{"compound": "ClPZn2", "system": "2D sheet", "method": "PBE0@PBE", "calculated band gap [eV]": 1.84}
{"compound": "wurtzite InN", "space_group": "P63mc", "experiment": "band gap 0.7 eV (300 K, direct)", "method": "B3PW91", "calculated band gap [eV]": 0.96}
{"compound": "monoclinic In3N7Sc4", "space_group": "C2/m, no. 12", "method": "r²SCAN+D3(BJ)", "calculated band gap [eV]": 1.28}
{"compound": "h-BN", "space_group": "P6_3/mmc, no. 194", "system": "under uniaxial strain of -1% in the [11-20] direction", "experiment": "unstrained BN (hexagonal, P63/mmc): band gap 5.96 eV", "method": "GW (G0W0 from PBEsol)", "calculated band gap [eV]": 5.12}
{"compound": "tetragonal BaO3Ti", "system": "(100) biaxial strain, ε∥ = +1.5%, ε⊥ = 0", "experiment": "unstrained BaO3Ti (tetragonal, P4mm): band gap 3.3 eV", "method": "DFT (PBE)", "calculated band gap [eV]": 1.74}
{"compound": "trigonal Al2GaInN4", "space_group": "P3m1, no. 156", "system": "ε_biax = +2% in the (11-20) plane", "method": "HSE06@PBE", "calculated band gap [eV]": 1.80}
{"compound": "defect chalcopyrite CdGa2Te4", "system": "under uniaxial strain of +0.75% in the [001] direction", "method": "HSE06@PBE", "calculated band gap [eV]": 1.65}
{"compound": "monoclinic CdP2S6Zn", "space_group": "C2, no. 5", "system": "ε_biax = -2% in the (001) plane", "method": "HSE06@PBE", "calculated band gap [eV]": 3.24}